Simulation summary

With RPBE ΔSCF on r2SCAN+rVV10 geometries, we obtain for an I atom (bonded to Si, and to 2 Ni of the surface) of intact adsorbed SiI4 on pristine (010) facet of Pnma NiSi (smallest lattice constant b) (adsorbed at an areal density of 0.89/nm²) (remark: its lab check passed, but had no case like this; the thin slab distorts; the surface is metastable, as it has a lower form; partly dissociated, with a bond stretched by over 18%; at best metastable, as a reacted form is lower) an I 3d5/2 binding energy (referenced to the Fermi level, calibrated to one measured line) of 619.52 eV.